cyclododecasulfur (S)
functional: r2SCAN+D3(BJ)
electron effective mass: 0.90 m0

Fr3YLu2S6 (C2/m), at 1 GPa
functional: HSE
remark: doubtful
electron effective mass: 0.42 m0

SrZn2O3 (Immm)
functional: HSE
electron effective mass: 0.30 m0

Li2ScGaSe2Te2 (P1)
functional: AM05
remark: doubtful
electron effective mass: 0.77 m0

Tl2TeO4 (I4/mmm)
functional: HSE
electron effective mass: 0.72 m0

Cu2ZnSiS2Se2 (Fmm2), at 12 GPa
functional: HSE
electron effective mass: 0.23 m0

Sn4H8N2S2 (C2/c)
functional: rVV10
electron effective mass: 0.62 m0

ordered Sn0.75Ge0.25O2 (Pmmm), -1% biaxial strain in the (010) plane
functional: GGA-PBEsol
electron effective mass: 0.19 m0

BaZnO2 (P3121), +2% uniaxial strain along [0001], other dimensions held
functional: WC
electron effective mass: 0.35 m0

Pb4CdS2Se3 (R3m), at 2 GPa
functional: GGA-PBEsol
remark: doubtful: the gap is so narrow that the bands may be inverted
electron effective mass: 0.20 m0

C2H3P (Cmc21), on the lattice of C2H3As
functional: vdW-DF2
electron effective mass: 1.63 m0

CdHfO3 (R-3)
functional: DFT-LDA
electron effective mass: 0.42 m0

chalcopyrite CdSnP2 (I-42d), -2% biaxial strain in the (100) plane
functional: r²SCAN
electron effective mass: 0.08 m0
experiment: unstrained CdSnP2 (I-42d): electron mass = 0.035 m_e (density-of-states)

RbPaF6 (Cmme)
functional: rVV10
remark: doubtful
electron effective mass: 7.86 m0

C14H8S6 (P21/c), at 3 GPa
functional: vdW-DF-cx
electron effective mass: 1.73 m0

C10H14O4Pt (P-1), at 3 GPa
functional: rVV10
electron effective mass: 1.96 m0

C16H12S2 (P21)
functional: DFT-LDA
remark: doubtful
electron effective mass: 5.98 m0

HfZr2S5Te (P1)
functional: r2SCAN+D3(BJ)
remark: doubtful
electron effective mass: 0.62 m0

ordered Ba0.5Sr0.5Nb2O6 (P2/m), +2.4% biaxial strain in the (100) plane, other dimensions held
functional: BEEF-vdW
electron effective mass: 0.84 m0

BI3 (P63/m)
functional: rev-vdW-DF2
remark: doubtful: two programs disagree under rev-vdW-DF2
electron effective mass: 1.54 m0

ordered LiSrAs0.75P0.25 (Pm), at 1 GPa
functional: HSE
electron effective mass: 0.45 m0

C10H10Cl2ZnN6O2 (P-1)
functional: DFT-LDA
electron effective mass: 4.77 m0

C22H24S2 (P-1), at 1.5 GPa
functional: optB88-vdW
remark: doubtful
electron effective mass: 4.64 m0

C5FeO5 (C2/c), at 1.5 GPa
functional: HSE06+D3
electron effective mass: 3.13 m0